Calculated properties

Formula & Space group & Case & Method & Result & measured \\
\hline
hexagonal Ti2VB4C & P6_3/mmc & - & DFT-r2SCAN & shear modulus of elasticity 238.4 GPa; Young's modulus E 552 GPa & - \\
tetragonal Na2MnI4 & I-42m & - & DFT-r2SCAN & density 3.14 g/cm3; signed distance to the hull of all other phases (positive above) 59 meV/atom; atomisation energy per atom 2.63 eV/atom & - \\
triclinic Li15Lu16AuO32 & P1 & - & DFT-HSE06 & volume per atom 12 Å³ per atom & - \\
orthorhombic Lu2TeO6 (lutetium tellurate) & P2_12_12 & - & DFT-PBE & volume per atom 14 Å³ per atom & - \\
NaAlS2 & I-4m2 & - & r2SCANh & calculated E_gap 3.7 eV & - \\
monoclinic NaFe2VS4 & Cm & element: Fe & r2SCAN+U+V (U and V by linear response) & r2SCAN+U+V band gap 2.34 eV & - \\
LiMn2Ge & P4/nmm & - & DFT-r2SCAN & volume per atom 14 Å³ per atom & - \\
Ca3La2Sb4 & P63/mcm & - & r2SCAN+rVV10 & density 4.94 g/cm3; atomisation energy per atom 4.11 eV/atom & - \\
orthorhombic CsFeF3 & Imm2 & - & DFT-PBE & density 4.28 g/cm3; signed distance to the hull of all other phases (positive above) 69 meV/atom; atomisation energy per atom 4.11 eV/atom & - \\
rhombohedral TlBiTe2 (thallium bismuth telluride) & R-3m & - & rev-vdW-DF2 & density 7.89 g/cm3; signed distance to the hull of all other phases (positive above) -38 meV/atom & density = 8.06 g/cm³ (rhombohedral, experimental density) \\
triclinic Li3AsF6 & P-1 & - & DFT-r2SCAN & ΔHf -2.8 eV/atom & - \\
(CNCl)4(CCl4) & P-4 & - & r2SCAN+D4 & total magnetic moment per atom 0.0 μB per atom & - \\
tetragonal ZrCr2H4 & I4_1/a & spin polarization neglected & DFT-r2SCAN & volume per atom 8 Å³ per atom & - \\
orthorhombic TiTaNi & Fddd & - & DFT-PBE & density 10.38 g/cm3; signed distance to the hull of all other phases (positive above) 14 meV/atom; atomisation energy per atom 6.32 eV/atom; total DOS at the Fermi energy 1.14 per eV per atom & - \\
rhombohedral LaMoN3 & R3c & - & DFT-r2SCAN & total magnetic moment per atom 0.0 μB per atom & - \\
cubic Cs2NiGeCl6 & Fm-3m & - & r2SCAN+rVV10 & volume per atom 26 Å³ per atom & - \\